Task: estimate the PET-OMat-S (machine-learned potential) result for Ni<sub>4</sub>ZnPb intermetallic (space group P-6m2, no. 187).
Answer: bulk modulus 137 GPa

Task: estimate the optB88-vdW result for InAlN2 (space group P3m1) (remark: without LO-TO splitting).
Answer: highest zone-center phonon frequency 694 cm⁻¹

Task: estimate the MEAM (force field) result for NiCu<sub>2</sub> intermetallic (space group I4/mmm, no. 139) (biaxial ε<sub>∥</sub> = +0.8%, (001) plane) (remark: without LO-TO splitting).
Answer: highest zone-center phonon frequency 241 cm⁻¹

Q: What does MACE-MPA-0 (machine-learned potential) give for Al<sub>5</sub>P<sub>3</sub>As<sub>2</sub> (space group R3m, no. 160) (uniaxial strain ε = +1% along [0001])?
A: The volume is 21.8 Å³ per atom.